1. YbAu<sub>4</sub> (I4/m): r2SCAN magnetic moment 0.00 Bohr magnetons per atom
2. Ti<sub>6</sub>C<sub>3</sub>P (P2<sub>1</sub>/m): r2SCAN magnetic moment 0.00 Bohr magnetons per atom
3. FePd4CuGa2 (P4/mmm): r2SCAN magnetic moment 0.00 Bohr magnetons per atom
4. K4Np3TiS8 (R-3m): r²SCAN+rVV10 magnetic moment 0.81 Bohr magnetons per atom
5. Y<sub>3</sub>InAl (Cmcm): r2SCAN magnetic moment 0.01 Bohr magnetons per atom
6. MnNi<sub>7</sub>Bi<sub>2</sub>As<sub>2</sub> (I4/mmm): r2SCAN magnetic moment 0.35 Bohr magnetons per atom
7. Sc<sub>8</sub>Ni<sub>2</sub>Zn (C2/m): r2SCAN magnetic moment 0.00 Bohr magnetons per atom
8. CsLiMnTe<sub>2</sub> (I-4m2): r²SCAN+rVV10 magnetic moment 0.00 Bohr magnetons per atom
9. Mn<sub>2</sub>Co (Imma): r2SCAN magnetic moment 1.65 Bohr magnetons per atom
10. CuPtTaO<sub>6</sub> (P4<sub>2</sub>nm): r²SCAN+U magnetic moment 0.22 Bohr magnetons per atom
11. Ag<sub>2</sub>Ir<sub>3</sub>O<sub>8</sub> (C2/m): r2SCAN magnetic moment 0.00 Bohr magnetons per atom
12. Nb<sub>2</sub>Co<sub>3</sub>Ga<sub>2</sub> (R3m): r2SCAN magnetic moment 0.13 Bohr magnetons per atom
13. EuFe<sub>2</sub>Br<sub>8</sub> (C2/m): r²SCAN+U+rVV10 magnetic moment 0.00 Bohr magnetons per atom
14. Ba<sub>5</sub>Sr<sub>2</sub>Ta<sub>3</sub>O<sub>15</sub> (I4): r2SCAN magnetic moment 0.04 Bohr magnetons per atom
15. Tl<sub>3</sub>Cd<sub>2</sub>MnF<sub>9</sub> (P-3m1): r²SCAN+U magnetic moment 0.00 Bohr magnetons per atom
16. NaNiRuF<sub>6</sub> (C2/m): r²SCAN+U magnetic moment 0.11 Bohr magnetons per atom
17. Rb<sub>4</sub>YNp<sub>3</sub>S<sub>8</sub> (R-3m): r²SCAN+rVV10 magnetic moment 0.75 Bohr magnetons per atom
18. Ca<sub>6</sub>MnO<sub>8</sub> (Fm-3m): r²SCAN+U magnetic moment 0.00 Bohr magnetons per atom
19. Ca<sub>2</sub>LaNi<sub>9</sub> (R-3m): r2SCAN magnetic moment 0.19 Bohr magnetons per atom
20. Nb<sub>2</sub>Co<sub>2</sub>In (P4/mbm): r2SCAN magnetic moment 0.00 Bohr magnetons per atom
21. RbUSe<sub>2</sub> (P6<sub>3</sub>/mmc): r²SCAN+rVV10 magnetic moment 0.75 Bohr magnetons per atom
22. Y6NiPd (Pmc21): r2SCAN magnetic moment 0.18 Bohr magnetons per atom
23. Ce<sub>2</sub>YSc<sub>3</sub>P<sub>6</sub> (C2/m): r2SCAN magnetic moment 0.12 Bohr magnetons per atom
24. CuZn<sub>2</sub>SeO<sub>6</sub> (C2/c): r2SCAN magnetic moment 0.00 Bohr magnetons per atom
25. NaCu<sub>2</sub>MnBr<sub>6</sub> (C2/c): r²SCAN+U+rVV10 magnetic moment 0.40 Bohr magnetons per atom
26. La<sub>5</sub>ZnIn<sub>4</sub> (P4/mmm): r2SCAN magnetic moment 0.00 Bohr magnetons per atom
27. CeLi2NaCl6 (R3): r²SCAN+U magnetic moment 0.10 Bohr magnetons per atom
28. Ti<sub>5</sub>Pd<sub>4</sub>In (Pmmm): r2SCAN magnetic moment 0.00 Bohr magnetons per atom
29. Ba<sub>3</sub>V<sub>2</sub>S<sub>7</sub> (P6<sub>3</sub>): r²SCAN+rVV10 magnetic moment 0.17 Bohr magnetons per atom
30. YFe<sub>4</sub>Al<sub>8</sub> (I4/mmm): r2SCAN magnetic moment 0.54 Bohr magnetons per atom
31. Rb<sub>2</sub>NiBr<sub>4</sub>Cl<sub>2</sub> (I4/mmm): r²SCAN+U+rVV10 magnetic moment 0.03 Bohr magnetons per atom
32. Ni5(PO4)2(P2O7)2 (P21/c): r²SCAN+U magnetic moment 0.30 Bohr magnetons per atom